First-principles data

## low-density a-InGaZnO4 (ρ = 5.24 g/cm³), O atom (neighbours Ga at 1.87 Å (which has 4 O), Ga at 1.88 Å (4 O), Zn at 1.99 Å (4 O); 3.12 Å from the defect) at interstitial H (charge -1; as H on metal; nearest metals Ga at 1.5 Å, Zn at 2.7 Å, Ga at 2.8 Å, Ga at 3.0 Å and In at 3.0 Å)
LAK on r2SCAN geometries results
remark: such values missed their lab check; a learned potential made the glass; usually not the lowest form at this charge
nuclear quadrupole coupling constant C_Q of ¹⁷O: 4.10 MHz
electric-field-gradient (EFG) asymmetry η: 0.61

## amorphous In-Ga-Zn oxide (In:Ga:Zn = 1:3:2), O atom (bonded to 2 In and 1 Ga; 3.59 Å from the defect) at an O vacancy (charge 0; the missing O was bonded to 2 In and 1 Ga; nearest metals Ga at 1.6 Å, In at 1.7 Å, In at 2.2 Å, Zn at 2.7 Å and Ga at 2.7 Å)
DFT (r2SCAN) results
remark: such values missed their lab check; a learned potential made the glass
nuclear quadrupole coupling constant C_Q of ¹⁷O: 5.42 MHz
electric-field-gradient (EFG) asymmetry η: 0.21

## amorphous 2:1:3 indium-gallium-zinc oxide, O atom (bonded to 1 In, 1 Ga and 2 Zn; 3.90 Å from the defect) at an O vacancy (charge +2; the missing O was bonded to 2 In and 2 Zn; nearest metals Zn at 2.5 Å, Zn at 2.5 Å, In at 2.5 Å, In at 3.0 Å and Zn at 3.1 Å)
DFT (r2SCAN) results
remark: such values missed their lab check; a learned potential made the glass
nuclear quadrupole coupling constant C_Q of ¹⁷O: -2.05 MHz
electric-field-gradient (EFG) asymmetry η: 0.39

## a-In2O3, O atom (neighbours In at 2.18 Å (which has 5 O), In at 2.19 Å (5 O), In at 2.21 Å (5 O), In at 2.24 Å (6 O); 2.32 Å from the defect) at interstitial H (charge -1; as H on metal; nearest metals In at 1.7 Å, In at 2.0 Å, In at 3.0 Å, In at 3.1 Å and In at 3.1 Å)
HSE06 on r2SCAN geometries results
remark: such values missed their lab check; a learned potential made the glass; usually not the lowest form at this charge; includes a lasting rearrangement of the glass
nuclear quadrupole coupling constant C_Q of ¹⁷O: -1.56 MHz
electric-field-gradient (EFG) asymmetry η: 0.74

## amorphous In-Ga-Zn oxide (In:Ga:Zn = 2:1:2), O atom (bonded to 1 In, 1 Ga and 1 Zn; 3.34 Å from the defect) at interstitial H (charge -1; as a hydroxyl; nearest metals Ga at 2.3 Å, In at 2.4 Å, Zn at 2.7 Å, In at 2.7 Å and Zn at 2.8 Å)
LAK on r2SCAN geometries results
remark: such values missed their lab check; a learned potential made the glass; it may ionize in a larger cell; metals trap two of the electrons, and in HSE06 such forms are almost never as stable as charge +1
nuclear quadrupole coupling constant C_Q of ¹⁷O: -5.28 MHz

## amorphous In-Ga-Zn oxide (In:Ga:Zn = 1:1:4), O atom (bonded to 2 Ga and 1 Zn; 2.91 Å from the defect) at an O vacancy holding one H (charge +1; as H on metal; the missing O was bonded to 2 Ga and 1 Zn; nearest metals Zn at 1.9 Å, Ga at 1.9 Å, Ga at 1.9 Å, Ga at 3.2 Å and Ga at 3.4 Å)
LAK on r2SCAN geometries results
remark: such values missed their lab check; a learned potential made the glass
nuclear quadrupole coupling constant C_Q of ¹⁷O: 4.48 MHz